reactant complex of the gas-phase reaction Hf(CH3O)3Cp + C6H5OH → Hf(OC6H5)(CH3O)3 + CpH, singlet; second reactant: a molecular model of a phenolic hydroxyl; surface modeled: an oxidised carbon mask, or a resist by PBE0-D3(BJ)//ωB97X-D3(BJ) (remark: not checked against measurements) → enthalpy at 298 K relative to the separated reactants -40.7 kJ/mol
bare Ru(0001) slab, reaction HfCp(NMe2)3 → Hf(C5H5)(NMe2)2* + NMe2* (HfCp(NMe2)3 = (cyclopentadienyl)tris(dimethylamido)hafnium) at a full inhibitor layer of HCOOH (bound by HCOOH → CHO2* + ½ H2; 7.6 per nm²), less one molecule per cell,, 1.57 nm² cell, gas at 10 Pa by transition-state theory on r²SCAN+rVV10 (remark: not checked against measurements; an unconfirmed saddle; the inhibitors move aside, over an unknown barrier; with estimated vibrations) → log10 of the net rate per site in s⁻¹, ignoring competing reactions (150 °C) -17.2, log10 of the net rate per site in s⁻¹, ignoring competing reactions (250 °C) -15.3, log10 of the net rate per site in s⁻¹, ignoring competing reactions (350 °C) -13.9